Simulation summary

Formula & Symmetry & System & Method & Result \\
\hline
Sc$_{2}$Ni$_{2}$Pb & Cmmm & - & r²SCAN & magnetization M 0.0 μB per atom \\
Na$_{2}$SiOS$_{2}$ & Cmc2$_{1}$ & - & HSE06 & calculated minimum direct band gap 4.85 eV \\
Ti$_{2}$Ge & P$\bar{6}$2m & (0001) surface plane, slab: large & BEEF-vdW, on RPBE's structures & ΔE$_{ads}$ of O* (DFT, BEEF-vdW) -3.47 eV \\
SnV$_{4}$O$_{12}$ & C2 & - & r²SCAN & E$_{f}$ -2.3 eV atom⁻¹ \\